| compound | space group | system | theory | remark | result |
|---|---|---|---|---|---|
| GaBSb2 | P3m1 | - | revTPSS | - | electronic DOS in a window of about ±0.4 eV centered on the Fermi energy 0.103 states/eV per atom |
| Cu3AgO2 | R-3m | - | PBE | doubtful | incompressibility 71 GPa |
| lanthanum yttrium oxide (010) surface | P2_1/m | 3.8 Å thick | LDA | - | VBM depth below vacuum 5.0 eV |
| Sc5AlN6 | P31m | (10-10) surface, 5.4 Å film | HSE06 | - | electron affinity (EA) 1.8 eV |
| FePtNi2 (110) surface | Pmmm | 6.3 Å thick | PET-OMat-S (machine-learned potential) | - | γ_surf 1.8 J/m^2 |
| B2 ScAl | - | Hf-for-Sc substitution (Hf_Sc), 1 in every 16 substituted | PBEsol | - | unit-cell parameter a 3.343 angstrom; average distance from the impurity site to the 8 nearest atoms 2.894 angstrom; per-atom volume change ΔV/V0 -0.251 % |
| Fe4Ni | C2/m | - | PBEsol | - | unit-cell parameter a 11.61 angstrom; b 3.976 angstrom; c 2.429 angstrom; density ρ 8.430 g/cc; mean NN distance 2.421 angstrom; cell angle beta (conventional cell) 97.75 ° |
| CSi3 | R3m | - | MEAM (force field) | - | mean atomic volume 15 Å³ per atom |
| MgAl (10-10) surface | R-3m | 9.6 Å thick | PBE | doubtful | electronic DOS in a window of about ±0.2 eV centered on the Fermi energy 0.418 states/eV per atom |
| TiRuO4 | P-42_1m | neutral missing Ti atom (v_Ti), 24-atom host supercell | r²SCAN | - | electronic DOS in a window of about ±0.4 eV centered on the Fermi energy 0.578 states/eV per atom |
| ThNiIn (10-10) surface | P-62m | 6.3 Å thick | r²SCAN | - | electronic DOS in a window of about ±0.2 eV centered on the Fermi energy 1.078 states/eV per atom |
| ordered LiZnAs0.75P0.25 | P-43m | - | r²SCAN | - | average electron effective mass 0.29 m_e |